First-principles data

When ordered Sn₀.₅Si₀.₅C₄ (space group P1, triclinic) (P1 ordering, 80% unlike pairs) is calculated with GGA-PBEsol, the theoretical density is 4.941 g/cm3, the mean distance to the closest neighbouring atom is 1.637 Å, the lattice parameter a is 4.837 Å, the unit cell dimension b is 5.589 Å and the cell parameter along the c axis is 6.596 Å.

When ordered PbHf₀.₅Ti₀.₅O₃ (space group Fm3̄m, cubic) (+2.25% (001) biaxial strain) is calculated with GGA-PBEsol, the theoretical density is 9.194 g/cm3, the mean distance to the closest neighbouring atom is 2.151 Å, the shortest Pb–neighbor distance in the first coordination shell is 2.849 Å, the largest Pb–ligand distance in the first coordination shell is 2.901 Å and the lattice strain perpendicular to the (001) planes is -1.389 %.

When Pb₅Ga₃ (space group Pmmm, orthorhombic) is calculated with GGA-PBEsol, the theoretical density is 9.975 g/cm3, the mean distance to the closest neighbouring atom is 3.237 Å, the lattice parameter a is 3.401 Å, the cell parameter along the c axis is 14.21 Å and the average of the 12 shortest interatomic distances from the Pb site is 3.361 Å.

We ran GGA-PBE on Sr2ZrHfO6 (space group P4/mbm) and found that its theoretical density is 6.392 g/cm3, its mean distance to the closest neighbouring atom is 2.199 Å, its lattice parameter a is 5.797 Å and its cell parameter along the c axis is 8.365 Å.

When Pt4SiHf3 (space group Pm) is calculated with r²SCAN, the theoretical density is 15.69 g/cm3, the mean distance to the closest neighbouring atom is 2.572 Å, the lattice parameter a is 5.286 Å, the unit cell dimension b is 4.210 Å, the cell parameter along the c axis is 6.461 Å and the β (conventional cell) is 98.51 deg.

We ran GGA-PBEsol on TaVSe₅ (space group I4mm, tetragonal) (at a pressure of 6 GPa) and found that its theoretical density is 6.608 g/cm3, its mean distance to the closest neighbouring atom is 2.351 Å, its shortest Se–neighbor distance in the first coordination shell is 2.300 Å, its largest Se–ligand distance in the first coordination shell is 2.661 Å and its volume change is -37.91 %.

When ordered Sn₀.₅Ge₀.₅Te (space group P4/mmm, tetragonal) is calculated with r²SCAN, the theoretical density is 6.270 g/cm3 and the mean distance to the closest neighbouring atom is 3.091 Å.

We ran r²SCAN+D3(BJ) on ordered AlSe₀.₇₅S₀.₂₅ (space group P3m1, trigonal) and found that its theoretical density is 3.255 g/cm3, its mean distance to the closest neighbouring atom is 2.407 Å, its lattice parameter a is 3.693 Å, its cell parameter along the c axis is 32.56 Å and its average of the 4 shortest interatomic distances from the Al site is 2.449 Å.